Calculated properties

formation of the SiClI⁺/I⁻ ion pair in electron collisions with free SiClI$_{2}$ molecules / ωB97M-V//ωB97X-D3(BJ) (remark: not checked against measurements) / reaction threshold energy from thermochemistry at 0 K 7.49 eV
vacancy-compensated La-doped Pca2₁ HfO$_{2}$, La on 6.25% of cation sites and vacancies on 1.56% of O sites, (111) thin film under 0% epitaxial strain, equal biaxial, one Hf$_{30}$La$_{2}$O$_{63}$ SQS supercell, single-domain, Cartesian 1 along the longest lattice vector of the polar cell, 3 along +P with fluorite as the zero of polarization / PBEsol (remark: not checked against measurements) / piezoelectric stress coefficient e$_{33}$ -1.35 C/m2 / piezoelectric stress coefficient e$_{31}$ -1.56 C/m2 / piezoelectric stress coefficient e$_{32}$ -1.44 C/m2 / piezoelectric stress coefficient e$_{15}$ -0.28 C/m2 / piezoelectric stress coefficient e$_{24}$ 0.62 C/m2
isolated slab with 8 metal-atom layers built from bulk ferroelectric Pca21 ZrO$_{2}$ in the (011) orientation, polar axis: c, biaxial strain: -3%, adsorbates per 36 Å² cell: 1 OH⁻ (positive face) + 1 H⁺ (negative face) / r2SCAN+rVV10 (remark: not checked against measurements; it may have no barrier to the lower form; only metastable) / mean cation q$_{Bader}$ (cation layer 7 from the +P face) 2.68 e / mean cation q$_{Bader}$ (cation layer 8 from the +P face) 2.63 e
RuAl(110) (clean surface), Co atom (in C10H9Co2O4; bonded to 4 C and Co, and to 2 Al and Ru of the surface) of reacted dicobalt hexacarbonyl tert-butylacetylene (split into C10H9Co2O4 (on Al and Ru), 2 × CO (on Ru) and H (on Ru)), coverage 1.00 × 10¹⁴ cm⁻² / r2SCAN+rVV10 (remark: other products may be lower) / shortest Co–C bond length 1.75 angstrom / length of the longest cobalt–carbon bond 2.07 angstrom / length of the Co–Co bond 2.60 angstrom / smallest r(Co–Al) to a substrate atom 2.46 angstrom / d$_{max}$(Co–Al_surf) 2.71 angstrom / Co–Ru(surf) bond length 3.00 angstrom
amorphous SiO$_{2}$ film surface with an areal OH density of 4.1/nm², reaction O-H* + Mo(PhEt)2 → O-Mo(PhEt)(PhEt·H)* (Mo(PhEt)2 = bis(ethylbenzene)molybdenum) at a full inhibitor layer of (dimethylamino)trimethylsilane (bound by SiMe3(NMe2) + H* → SiC3H9* + C2H7N; 2.8 per nm²), less one molecule per cell,, 10 Pa gas pressure, 1.45 nm² cell / transition-state theory on HSE06-D3(BJ)//r2SCAN+rVV10 (remark: not checked against measurements; a spectator ligand has slipped on or left its metal; from a constrained structure, not a true saddle; one patch of a glass that a learned potential made; the slab has a lower form; with estimated vibrations) / Arrhenius E$_{a}$ of the reaction from the adsorbed state at 250 °C 2.68 eV / log10 of the first-order rate constant for reaction of the adsorbed species, in s⁻¹, at 250 °C -13.1 / log10 of the rate constant of the reverse reaction in s⁻¹ at 250 °C -1.5 / decadic logarithm of the reaction probability per incident molecule at 250 °C -23.6
β-Si$_{3}$N$_{4}$(0001) with mixed OH/NH termination (6.0 and 6.0 groups per nm², respectively), reaction O-H* + Ru(chd)(CO)3 → O-Ru(CO)3(chd·H)* (Ru(chd)(CO)3 = tricarbonyl(1,3-cyclohexadiene)ruthenium), slab cell with a surface area of 1.50 nm² / r2SCAN+rVV10 (remark: this method missed its lab check on barriers; a lower path may exist; the slab has a lower form) / activation energy from the adsorbed state 1.23 eV / E$_{TS}$ relative to the separated reactants 0.54 eV
isolated Mg⁰–Tc⁰ atom pair, lowest-lying state found, measured from the free-atom dissociation limit / scalar-relativistic ωB97M-V (remark: not checked against measurements) / interatomic potential energy U(r) at r = 0.2 Å 9577.7 eV / interatomic potential energy U(r) at r = 0.25 Å 5886.1 eV / interatomic potential energy U(r) at r = 0.3 Å 3835.8 eV / interatomic potential energy U(r) at r = 0.35 Å 2639.6 eV / interatomic potential energy U(r) at r = 0.4 Å 1897.3 eV / interatomic potential energy U(r) at r = 0.45 Å 1390.7 eV
Si3N4 on the polar faces of Al0.25Ga0.75N, Si atom (bonded to 1 H at 1.48 Å and 3 N at 1.65 to 1.78 Å; bonded to the added H; 2.1 Å into the amorphous Si3N4 from the interface at the metal face (0001) of Al0.25Ga0.75N) at interstitial H (charge -1; 0.9 Å into the amorphous Si3N4 from the interface at the metal face (0001) of Al0.25Ga0.75N) in a stack / r2SCAN ΔSCF on HSE06 geometries (remark: atoms' shifts narrowly missed their lab check; one small model of the interface; a bond of the stack has broken; the frozen core made Si's shifts 12% too large in test molecules) / change in the same atom's Si 2p binding energy on introducing the defect -0.41 eV
GaMe3 adsorbed on bare W(110), coverage 0.88 per nm², reacted: split into GaCH3 (on W) and 2 × CH3 (on W), 2 Ga-C bonds opened / vdW-DF2 (remark: the same calculation in r2SCAN+rVV10 missed its lab check; other products may be lower) / adsorption energy of the reacted state relative to the gas-phase molecule (negative if exothermic) -2.15 eV
isolated La⁰–Au⁰ atom pair, lowest-lying state found, measured from the free-atom dissociation limit / scalar-relativistic Hartree-Fock (remark: not checked against measurements) / interatomic potential energy U(r) at r = 0.4 Å 9291.7 eV / interatomic potential energy U(r) at r = 0.45 Å 6506.2 eV / interatomic potential energy U(r) at r = 0.5 Å 4710.5 eV / interatomic potential energy U(r) at r = 0.6 Å 2615.5 eV / interatomic potential energy U(r) at r = 0.7 Å 1508.3 eV / interatomic potential energy U(r) at r = 0.8 Å 914.3 eV
BN in F-43m, vacancy of B, charge -2, spin 1/2, about C3v symmetry, nucleus: N with 3 B at 1.47 to 1.48 Å, 2.77 Å from the atom with the most spin, mean of 3 alike / DD-PBE0 on HSE06 geometries / isotropic part of the nitrogen-14 hyperfine tensor 5.66 MHz / b(¹⁴N) in A∥ = a + 2b 2.96 MHz / ¹⁴N nuclear quadrupole coupling constant -3.01 MHz / ∫(ρ↑ − ρ↓) dV over the atom's Voronoi cell 0.051 electrons
3C-SiC in F$\bar{4}$3m, Ga dopant on a Si site, charge state -1, free-carrier scattering neglected, defect concentration 1 × 10²⁰ cm⁻³ / PBEsol (partly with r2SCAN force constants) + T-matrix and Boltzmann transport (remark: the same calculation in r2SCAN missed its lab check on dopants that give free carriers) / ⟨τ$_{ph}$-def⁻¹⟩ at 2 THz (mass difference only) 0.19 ns⁻¹ / ⟨τ$_{ph}$-def⁻¹⟩ at 3 THz (mass difference only) 1.2 ns⁻¹ / ⟨τ$_{ph}$-def⁻¹⟩ at 4 THz (mass difference only) 5.9 ns⁻¹ / ⟨τ$_{ph}$-def⁻¹⟩ at 6 THz (mass difference only) 110 ns⁻¹ / ⟨τ$_{ph}$-def⁻¹⟩ at 8 THz (mass difference only) 95 ns⁻¹ / ⟨τ$_{ph}$-def⁻¹⟩ at 12 THz (mass difference only) 48 ns⁻¹
amorphous HfO$_{2}$ film surface with an areal OH density of 6.7/nm², reaction Hf(NMe2)4 → HfC8H24N4(H)* (in which the surface's O-H bond parts, with what it took from the surface in brackets; Hf(NMe2)4 = tetrakis(dimethylamido)hafnium) at a full inhibitor layer of hexanethiol (bound by HexSH + OH* → C6H13S* + H2O; 4.2 per nm²), 10 Pa gas pressure, 1.19 nm² cell / transition-state theory on r2SCAN+rVV10 (remark: not checked against measurements; one patch of a glass that a learned potential made; with estimated vibrations) / Arrhenius E$_{a}$ of the reaction from the adsorbed state at 250 °C 1.70 eV / log10 of the pre-exponential factor for the reaction from the adsorbed state in s⁻¹ at 250 °C 7.2 / log10 of the first-order rate constant for reaction of the adsorbed species, in s⁻¹, at 250 °C -9.2 / log10 of forward reaction events per site per second at 250 °C, disregarding the reverse reaction -18.2
gas-phase reaction SiH3CH2CHCH2 → CH3CHCH2 + SiH2 / PBE0-D3(BJ) (remark: the same calculation in ωB97M-V missed its lab check on main-group barriers) / enthalpy of activation at 298 K for a single step 268.7 kJ/mol / single-step activation entropy at 298 K and 1 bar 3 J/(mol K)
cyclo-CCCHCHCH adsorbed on the Al/Ir-terminated IrAl(110) surface / rev-vdW-DF2 / d(C_ads–Al_surf), shortest 2.09 angstrom / d(C_ads–Ir_surf), shortest 2.12 angstrom / max. C-C bond length (adsorbate) 1.52 angstrom / intra-adsorbate C–H bond length 1.09 angstrom
Pd single atom on freestanding 1H-MoS$_{2}$ (monolayer) with a 21.8° tilt grain boundary of 5-7 dislocation cores and S-S bonds / r2SCAN+rVV10 (remark: not checked against measurements; a trap on the path costs more to leave; assumes that the spin changes freely; leaving the opening costs more) / permeation barrier across the sheet, referenced to the landing site 0.72 eV